reaction CH3* → CH2* + H* on Al/Ni-terminated NiAl(110) precovered with 5.3 CH3 per nm², 0.94 nm² cell by optB88-vdW//rev-vdW-DF2 (remark: not checked against measurements) -> ΔE of reaction with adsorbates at infinite separation 0.24 eV
the gas-phase dissociative ionization e⁻ + BMe2(PH3) → BMe2 + PH3⁺ + 2 e⁻ by ωB97M-V//ωB97X-D3(BJ) (remark: not checked against measurements) -> 0 K thermochemical threshold energy 10.71 eV
gas-phase formation of BClF2 and AlCl2F from BF3 and AlCl3 via ligand exchange by r2SCAN-D4//ωB97X-D3(BJ) (remark: not checked against measurements) -> reaction enthalpy ΔHr (298 K) 39.5 kJ/mol
aqueous cleavage of the Sn-O bond of Sn(OH)3-OGa(OH)2(H2O) (a cluster model of an oxide of In, Ga, Zn or Sn, such as IGZO or ITO) by HF2⁻, 3 further explicit waters, etchant at 1 mol/L, an alternative to the lowest path found, a path on which the metal first binds the new group by PBE0-D3(BJ)/SMD//B3LYP-D4 (remark: this method missed its lab check; the metal has fewer neighbors than in many solids, so may react far more easily than its film; the metal may hold too few waters; ωB97M-V's barriers on metals are below measured ones; forms with a further bridge, which can be much lower, were left out) -> ΔG‡ at 25 °C (maximum rise in G from the reactants or any prior minimum) 43.8 kJ/mol
Mo substituting for Se in free-standing monolayer 2H-WSe2 by r2SCAN+rVV10 (remark: such values missed their lab check) -> transition level ε(0/+) measured from the VBM 0.21 eV, transition level ε(0/+) measured down from the CBM 1.49 eV, CTL (+1/0) w.r.t. vacuum -5.14 eV, transition level ε(-/0) measured from the VBM 1.30 eV, transition level ε(-/0) measured down from the CBM 0.40 eV, CTL (0/-1) w.r.t. vacuum -4.05 eV
Si–O bond scission by OH⁻(aq) in the As-doped oxide cluster model SiF3-OAs(OH)2, 3 further explicit waters, etchant at 1 mol/L, associative path by ωB97M-V/SMD//B3LYP-D4 (remark: this method missed its lab check) -> ΔG‡ at 25 °C (maximum rise in G from the reactants or any prior minimum) 65.4 kJ/mol, decadic logarithm of the Eyring–Polanyi rate per bond in s⁻¹ at 25 °C with etchant at 1 mol dm⁻³ 1.3
MoP [P-6m2], isolated [2-1-10] nanowire with a diameter of 0.58 nm, made, 6 atoms per repeat, as Mo3P3, 300 K, current along the wire by DFT-r2SCAN (remark: not checked against measurements; magnetic here, unlike the bulk, perhaps spuriously; functionals differ widely on its moments; its moments gain little, and may vanish with more k-points; another spin state competes) -> ballistic conductance for a Fermi level shift of -0.2 eV 2.70 G₀, ballistic conductance for a Fermi level shift of -0.1 eV 2.99 G₀, ballistic conductance for a Fermi level shift of +0.1 eV 2.88 G₀, ballistic conductance for a Fermi level shift of +0.2 eV 1.90 G₀
adsorbed Al(CH3CH(CH2)CH3)3I on the Al-terminated (110) surface of γ-TiAl by r2SCAN+rVV10//rev-vdW-DF2 (remark: the same calculation in rev-vdW-DF2 missed its lab check; the slab's lower magnetic state isn't used) -> ΔE_form (ref. Al(s), CH4(g), HI(g), H2(g)) 6.07 eV
underdense amorphous InGaZnO4 of density 4.75 g/cm³, O atom (of a hydroxyl; neighbours Zn at 2.03 Å (which has 4 O), Zn at 2.09 Å (4 O), In at 2.15 Å (5 O); H at 0.980 Å; 0.98 Å from the defect) at interstitial H (charge +1; as a hydroxyl; nearest metals Zn at 2.4 Å, In at 2.5 Å, Zn at 2.8 Å, Zn at 2.9 Å and Ga at 3.2 Å) by DFT-r2SCAN (remark: such values missed their lab check; a learned potential made the glass; includes a lasting rearrangement of the glass) -> ¹⁷O NMR quadrupolar coupling parameter C_Q -5.19 MHz, electric field gradient asymmetry parameter 0.77
intermediate in the aqueous cleavage of the Ge-H bond of GeH(GeH3)2-H (a cluster model of germanium) by OH⁻, 1 further explicit water, etchant at 1 mol/L, direct path with no adduct; at this point: with the bond broken and a new group on the center by B3LYP-D4/C-PCM -> interatomic distance r(Ge-H) for the bond to the departing group 3.486 Å, new-bond length d(Ge–O) 1.824 Å, new bond–leaving group bond angle 42 degrees
Al(111) with 0.9×10¹⁴ Br/cm² on its terrace, etch step *AlBr + *Br → AlBr2(g) (the Al is an adatom, and takes Br from the terrace), 1.10 nm² cell by rev-vdW-DF2//r2SCAN+rVV10 (remark: not checked against measurements; the open-shell product is less sure; the saddle may be that of another motion) -> largest cumulative energy rise from any state to a later one on the reaction and desorption pathway 2.24 eV
EtCpH adsorbed on Rh(111), EtCpH: 1-ethylcyclopentadiene by detailed balance with unit sticking on r2SCAN+rVV10//rev-vdW-DF2 (remark: the same calculation in rev-vdW-DF2 missed its lab check on binding energies; the slab's lower magnetic state isn't used) -> log₁₀ of the desorption rate coefficient in s⁻¹ at 200 °C -11.5, log₁₀ of the desorption rate coefficient in s⁻¹ at 300 °C -6.2, log₁₀ of the desorption rate coefficient in s⁻¹ at 400 °C -2.5
an isolated pair of neutral As and Sr atoms, lowest electronic state found, classical scattering by the repulsive part of the potential, by centre-of-mass energy by scalar-relativistic r2SCAN (remark: not checked against measurements) -> transport cross-section σtr at E = 100 eV 4.58 Å², transport cross-section σtr at E = 300 eV 2.75 Å², transport cross-section σtr at E = 1000 eV 1.46 Å², transport cross-section σtr at E = 3000 eV 0.771 Å²
α-MoSi2, substitutional chromium impurity at the molybdenum site (Cr_Mo) by DFT-r2SCAN (remark: not checked against measurements) -> lowest principal elastic dipole moment (positive sign: defect expands the lattice) -6.8 eV, second-largest principal component of the elastic dipole tensor (positive if the defect expands the lattice) -5.9 eV, elastic dipole tensor, max. principal value (> 0 for expansion) -5.9 eV
the gas-phase reaction TeCl(NEt2) → TeCl + NEt2 by ωB97M(2)//PBE0-D3(BJ) (remark: not checked against measurements; spin-orbit coupling is treated only roughly) -> bond dissociation enthalpy (BDE) at 298 K 201.8 kJ/mol
bare Mo(110), C atom (in C3H9Si; bonded to 3 H and Si) of the adsorbed product of the step SiMe3(NMe2) → SiMe3* + NMe2*, coverage 0.89 per nm² by PBEsol ΔSCF on r2SCAN+rVV10 geometries (remark: its lab check passed, but had no case like this; the product may have lower forms) -> binding energy Eb of the carbon 1s level with respect to the Fermi energy after calibration to one experimental line 283.97 eV
diamond (C), aluminum-arsenic pair (Al_C–As_C), in its lowest form at each charge by DFT-HSE06 (remark: the pair may not be bound) -> algebraically smallest eigenvalue of Pij, the elastic dipole tensor, in the 0 charge state (positive if the crystal expands) 46.7 eV, median of the three elastic dipole tensor eigenvalues for the defect with charge 0 (positive when the crystal tends to expand) 64.7 eV, largest principal value of the elastic dipole tensor in charge state 0 (positive for lattice expansion) 64.7 eV
Ge [Fd-3m], under a constant hydrostatic pressure of 8 GPa, in tension along [111], other stresses relaxed, stress and strain counted from the hydrostatic state by HSE06 on r2SCAN geometries (remark: not checked against measurements; a rough estimate, from a coarse k-mesh) -> estimated ideal tensile strength σ_ideal at the r2SCAN peak-stress strain 23.7 GPa
α-quartz SiO2 [P3221], F on O's site, charge +1, C1 symmetry by DFT-r2SCAN -> interatomic distance d_F–Si from the defect F, averaged over 2 adjacent Si atoms 1.754 Å, net μ_spin 0 Bohr magnetons
the gas-phase ion-pair formation e⁻ + SiH3(CH2tBu) → SiH2(CH2tBu)⁺ + H⁻ + e⁻ by CCSD(T)//ωB97X-D3(BJ) (remark: not checked against measurements) -> 0 K thermochemical threshold energy 9.97 eV
phosphosilicate glass with one P to eight Si (modelled as Si32P4O74), reaction Si-O + H2 → Si-H + H-O of one molecule with one Si-O bond, at one 1.62 Å bond picked as typical, with the attacked Si bonded to 4 O, and the leaving O to 2 Si at an angle of 137° to the bond by PBE0-D3(BJ) on r2SCAN+rVV10 geometries (remark: not checked against measurements; the glass is a bond-switching model) -> E(pre-reaction complex) − E(empty glass) − E(free molecule) 0.03 eV
SiI4 on Ru/Si-terminated RuSi(110) (CsCl prototype) by detailed balance with unit sticking on optB88-vdW//rev-vdW-DF2 (remark: the same calculation in rev-vdW-DF2 missed its lab check on binding energies; a pose with a barely broken bond is lower; some starts fell apart, so it may be short-lived) -> log₁₀ of the desorption rate coefficient in s⁻¹ at 200 °C 3.1, log₁₀ of the desorption rate coefficient in s⁻¹ at 300 °C 5.4, log₁₀ of the desorption rate coefficient in s⁻¹ at 400 °C 7.0
NH2 on Si(100)-(2×1) with each dimer atom capped by a single H, coverage 0.85 per nm², intact by rev-vdW-DF2//r2SCAN+rVV10 (remark: not checked against measurements; at best metastable, as a reacted form is lower in r2SCAN+rVV10; a bond of the surface opens) -> adsorption energy E_ads (negative = exothermic) -1.77 eV
tetragonal (P42/nmc) Hf0.5Zr0.5O2 with Dy on 12.5% of the cation sites and compensating vacancies on 3.12% of the O sites, stress-free, one quasi-random Hf14Zr14Dy4O62 cell by r2SCAN+rVV10 (remark: the tetragonal cell is distorted, and is tetragonal only on average; nearer to cubic than to tetragonal) -> O effective coordination number 3.5, mean bond distance of O to its bonded neighbours 2.167 Å
amorphous HfO2 with 6.7 OH per 100 Å² of surface, reaction O-H* + Ta(NMe2)5 → O-Ta(NMe2)4* + HNMe2 (Ta(NMe2)5 = pentakis(dimethylamido)tantalum), 1.19 nm² cell, gas at 10 Pa by transition-state theory on optB88-vdW//r2SCAN+rVV10 (remark: r2SCAN+rVV10 missed its lab check on sticking probabilities; a lower, reacted state exists; an upper limit; no saddle was found; one patch of a glass that a learned potential made) -> decadic logarithm of the reaction probability per incident molecule at 250 °C 0.0
4H-SiC, chlorine-phosphorus pair (Cl_C–P_C), 4H polytype, charge -1, C1 symmetry, local vibrational mode: the 2nd highest of 2, in a phonon gap by RPBE at r2SCAN's lattice (remark: its lab check passed, but had no case like this) -> harmonic vibrational frequency 635 1/cm
an O vacancy near the interface of amorphous HfO2 on amorphous InGa3Zn2O8, 0.7 Å into the amorphous InGa3Zn2O8 from interface 1 by DFT-HSE06 (remark: one site in one model; one charge is only metastable; the glass itself may hold the carrier; a nearby site is lower; a lower state of another sort isn't counted; a lower structure may be missing; this method missed its lab check) -> thermodynamic charge-state transition energy (+2/0) measured from the valence band top of amorphous InGa3Zn2O8 3.06 eV
MgO, substitutional cobalt impurity at the magnesium site (Co_Mg), neutral, 3 unpaired electrons by DFT-r2SCAN -> Co off-site displacement Δr 0.00 Å
AlNi3 [Pm-3m], bound O–vacancy pair, with the vacancy on the Ni site,, O next to 4 Ni, including the vacancy's formation, O taken from H2O with release of H2, removed Ni referred to the pure element by DFT-r2SCAN (remark: not checked against measurements; run without spin, though r2SCAN would give the crystal moments) -> solution energy E_sol excluding zero-point energy 2.53 eV, heat of solution with zero-point correction 2.29 eV
amorphous Al2O3 with 7.2 OH per nm², MoO2Cl2 adsorbed on a full inhibitor layer of tris(dimethylamino)(methyl)silane (bound by SiMe(NMe2)3 + H* → SiC5H15N2* + C2H7N; 1.8 per nm²), less one molecule per cell,, 1.11 nm² cell by transition-state theory on rev-vdW-DF2//r2SCAN+rVV10 (remark: not checked against measurements; one patch of a glass that a learned potential made; the slab has a lower form; with estimated vibrations) -> Arrhenius desorption activation energy of the intact molecule at 400 °C 1.20 eV, log10 of the rate coefficient for molecular desorption in s⁻¹ at 250 °C 6.3, log10 of the rate coefficient for molecular desorption in s⁻¹ at 400 °C 8.9, log10 of the rate coefficient for molecular desorption in s⁻¹ at 550 °C 10.5
the gas-phase ion-pair formation e⁻ + ZnH(OEt) → ZnH⁻ + OEt⁺ (rearranged) + e⁻ by r2SCAN-D4//ωB97X-D3(BJ) (remark: not checked against measurements) -> 0 K thermochemical threshold energy 9.21 eV
Mo3B2 [P4/mbm], (110) top surface, current in that plane and perpendicular to [001], single crystal with fully diffuse surfaces by r2SCAN + a Boltzmann size-effect model (remark: not checked against measurements; its bulk resistivity comes from a calculation that missed its lab check) -> resistivity of a 5 nm wide square wire at 295 K 34.4 micro-ohm cm, resistivity of a 10 nm wide square wire at 295 K 26.4 micro-ohm cm, resistivity of a 20 nm wide square wire at 295 K 22.5 micro-ohm cm